orthorhombic ordered Sc₀.₂₅Al₀.₇₅N (space group Amm2) was studied in DFT (LDA), where its volume equals 11.5 Å³ per atom.

Within RPA@r2SCAN, orthorhombic WPt (space group Pmma) (remark: doubtful: it includes the strain energy of another functional's geometry) is found to have a ΔH_f of -0.27 eV/atom.